DFT results

DFT (r2SCAN) run on Sn2ZnIn2Mg [Ibam, #72] finished: ΔEf = 0.02 eV atom⁻¹
r2SCAN+rVV10 run on Sn3Nb2S2Se8 [P3m1, #156] finished: ΔEf = -0.64 eV atom⁻¹